Simulation summary

According to ωB97X-D3(BJ), gaseous Nb(O)Me3⁻ (doublet, anion of: trimethyloxoniobium) has a largest C-Nb-O angle of 118 degrees.